Simulation summary

formula  space group  case  functional  remark  result
3C-SiC  F-43m  Cu on Si's site, charge -1, 2 unpaired electrons, no free-carrier scattering, 1e20 defects/cm³  r²SCAN + T-matrix and Boltzmann transport  this method missed its lab check on dopants that give free carriers; leaves out scattering by the defect's spin or reorientation; rough, as its electronic state depends on the k-points; sensitive to a small gap between the defect's levels  mean phonon-defect scattering rate from the mass change alone (2 THz) 0.12 ns⁻¹; mean phonon-defect scattering rate from the mass change alone (3 THz) 0.72 ns⁻¹; mean phonon-defect scattering rate from the mass change alone (4 THz) 3.1 ns⁻¹; mean phonon-defect scattering rate from the mass change alone (6 THz) 47 ns⁻¹; mean phonon-defect scattering rate from the mass change alone (8 THz) 120 ns⁻¹; mean phonon-defect scattering rate from the mass change alone (12 THz) 46 ns⁻¹
β-gallium oxide  C2/m, #12  nickel-on-gallium substitution, octahedral Ga site, +1 charge state, free-carrier scattering neglected, defect concentration 1×10²⁰ cm⁻³  r²SCAN + T-matrix and Boltzmann transport  this method missed its lab check on dopants that give free carriers; the change in the bonds probably reaches beyond the atoms calculated  mean phonon-defect scattering rate from the mass change alone (1.5 THz) 0.011 ns⁻¹; mean phonon-defect scattering rate from the mass change alone (2 THz) 0.039 ns⁻¹; mean phonon-defect scattering rate from the mass change alone (3 THz) 0.20 ns⁻¹; mean phonon-defect scattering rate from the mass change alone (4 THz) 1.6 ns⁻¹; mean phonon-defect scattering rate from the mass change alone (6 THz) 2.8 ns⁻¹
zinc-blende indium arsenide  -  cadmium-on-indium substitution, [defect] = 1×10²⁰ cm⁻³, q = -1, ignoring scattering from mobile carriers  PBEsol (partly with r²SCAN force constants) + T-matrix and Boltzmann transport  the same calculation in r2SCAN missed its lab check on dopants that give free carriers; the host's gap nearly or wholly closes in this functional  mean phonon-defect scattering rate from the mass change alone (0.5 THz) 3.5e-05 ns⁻¹; mean phonon-defect scattering rate from the mass change alone (1 THz) 0.0013 ns⁻¹; mean phonon-defect scattering rate from the mass change alone (1.5 THz) 0.029 ns⁻¹; mean phonon-defect scattering rate from the mass change alone (2 THz) 0.024 ns⁻¹
zincite (zinc oxide)  -  manganese-on-zinc substitution, charge q = 0, 2S = 5, n_def = 1×10²⁰ cm⁻³  r²SCAN + T-matrix and Boltzmann transport  this method missed its lab check; leaves out scattering by the defect's spin or reorientation  mean phonon-defect scattering rate from the mass change alone (1.5 THz) 0.024 ns⁻¹; mean phonon-defect scattering rate from the mass change alone (2 THz) 0.086 ns⁻¹; mean phonon-defect scattering rate from the mass change alone (3 THz) 1.2 ns⁻¹; mean phonon-defect scattering rate from the mass change alone (4 THz) 2.2 ns⁻¹
β-Si3N4  P63/m  P on N's site, 6h N site, charge -2, P relaxed off the site, no free-carrier scattering, 1e20 defects/cm³  r²SCAN + T-matrix and Boltzmann transport  this method missed its lab check on dopants that give free carriers; this method makes the pure crystal's conductivity far too high  mean phonon-defect scattering rate from the mass change alone (2 THz) 0.051 ns⁻¹; mean phonon-defect scattering rate from the mass change alone (3 THz) 0.46 ns⁻¹; mean phonon-defect scattering rate from the mass change alone (4 THz) 1.2 ns⁻¹; mean phonon-defect scattering rate from the mass change alone (6 THz) 26 ns⁻¹; mean phonon-defect scattering rate from the mass change alone (8 THz) 36 ns⁻¹; mean phonon-defect scattering rate from the mass change alone (12 THz) 28 ns⁻¹